ordered NbAl0.5Ga0.5 [C2/c] | MACE-MPA-0 (machine-learned potential) | energy per atom referenced to the P2/c atomic arrangement: 2.960 meV per atom
InTaO4 (indium tantalate) [Pnc2] | SCAN+rVV10 (remark: doubtful: it includes the strain energy of another functional's geometry) | energy per atom referenced to the P2/c atomic arrangement: 28.64 meV per atom
AlNiCoSi2 [Cm] | SevenNet-0 (machine-learned potential) | energy per atom referenced to the P2/c atomic arrangement: 0.067 meV per atom
Sn2AuCuCa [P1] | r2SCAN+D3(BJ) (remark: doubtful: it includes the strain energy of another functional's geometry) | energy per atom referenced to the P2/c atomic arrangement: 2.173 meV per atom